DD-RSH-CAM gives H_i in KH3Se2O8 (space group P2_1/c, #14) a (-/+) thermodynamic transition level above the valence band edge of 5.13 eV and a (-/+) thermodynamic transition level below the conduction band edge of 4.21 eV.